Computed values

rhombohedral lanthanum cobalt manganite by r2SCAN+U → theoretical density 6.86 g/cc, energy relative to competing phases -34 meV per atom
C14 zirconium dialuminide by PBEsol → mean linear thermal expansion coefficient at 300 K (full QHA, PBEsol) 9.9 ppm/°C, PBEsol percentage of the other modes' thermal expansion cancelled at 300 K by phonons that stiffen on expansion 0.0 %
hexagonal TlHgBa [P63/mmc] by r2SCAN → modulus of rigidity (G) 17 GPa, Young's modulus E 43 GPa
hexagonal Os3UB2 [P6/mmm] by PBE → formation energy from the elements -0.33 eV/atom
orthorhombic Nb3Ba2KO10 [Amm2] by r2SCAN → calculated lowest direct bandgap 1.75 eV
rhombohedral In3Ni5Mg2 [R-3m] by r2SCAN → magnetic moment 0.00 μB per atom
Tl2CdSnTe4 [I-42m] by r2SCAN → clamped-ion permittivity ε∞ computed with the r2SCAN functional 11.74
orthorhombic Ti2Hf7P [Cmcm], nonmagnetic calculation by r2SCAN → average volume per atom 20.2 Å^3/atom
SrNi2As2 [P4/nmm] by r2SCAN → magnetic moment 0.00 μB per atom
hexagonal OsRe3Hf2 [P63/mmc] by r2SCAN → bulk modulus B0 279 GPa
rhombohedral Be14Cu3Zr2 [R-3m] by r2SCAN → formation energy from the elements -0.22 eV/atom
K4Au(N3)2Cl [P-3m1] by HSE06 → calculated lowest direct bandgap 3.10 eV
tetragonal Sr-122 [I4/mmm] by r2SCAN+rVV10 → theoretical density 5.91 g/cc, energy relative to competing phases -67 meV per atom, atomization energy per atom 4.23 eV/atom, DOS at EF 0.09 per eV per atom [experiment: density 6.098 g/cm³ (ThCr2Si2 type, single crystal, 250 K, single-crystal x-ray diffraction)]
orthorhombic Ti2ZrO [Cmmm] by r2SCAN → modulus of rigidity (G) 97 GPa, Young's modulus E 241 GPa
orthorhombic CuMgAs [Pmmn] by r2SCAN → formation energy from the elements -0.32 eV/atom
orthorhombic caesium zinc phosphate [Pna21] by r2SCAN → calculated band gap Eg 4.77 eV